DFT results

| crystal | case | method | remark | log10 of the uptake rate on Ru(0001) over that on SiOCH (150 °C) |
|---|---|---|---|---|
| bare Ru(0001) vs. methylated a-SiO2 as a SiOCH model (2.8 nm⁻² Si-CH3, 1.4 nm⁻² OH) | initial uptake of tricarbonyl(trimethylenemethane)ruthenium after the inhibitor benzotriazole (100 Pa; a full layer wherever it stays), gas-phase precursor at a pressure of 10 Pa | transition-state theory on optB88-vdW//r²SCAN+rVV10 (no better than guessing on published processes) | r2SCAN+rVV10 missed its lab check on sticking probabilities; first steps on ideal surfaces, not a film's selectivity; one patch of a glass that a learned potential made; the slab may have a lower form; this approach missed its lab check on selectivity; uptake on Ru(0001) is rough; uptake on SiOCH may be too low | 8.2 |